Computed values

At the DFT (PBEsol) level, CrAu<sub>12</sub>Ag<sub>3</sub> [P4/mmm] shows a D(E) averaged from about 0.4 eV below to about 0.4 eV above E<sub>F</sub> of 0.371 states/eV per atom, a near-E<sub>F</sub> spin polarization of 10.07 % and a max. atomic spin moment m<sub>s</sub> of 3.685 Bohr magnetons.
According to r2SCAN meta-GGA, neutral O<sub>i</sub> in K<sub>3</sub>ZrTa<sub>2</sub>O<sub>9</sub> [P-3m1] (45-atom simulation cell) has a D(E) averaged from about 0.4 eV below to about 0.4 eV above E<sub>F</sub> of 0.455 states/eV per atom.
At the DFT (PBEsol) level, La<sub>Sr</sub> in Sr<sub>2</sub>Cu<sub>4</sub>GeAs<sub>3</sub> [C222] (sublattice concentration 1/6) (remark: doubtful: it relaxed to a cell whose proportions differ from the given one's by over 8%) shows a D(E) averaged from about 0.4 eV below to about 0.4 eV above E<sub>F</sub> of 0.297 states/eV per atom.
According to r2SCAN+D3(BJ)-ATM+SOC, neutral Vac<sub>Hf</sub> in HfNbZn<sub>2</sub> [P4/mmm] (32-atom simulation cell) has a D(E) averaged from about 0.4 eV below to about 0.4 eV above E<sub>F</sub> of 0.637 states/eV per atom.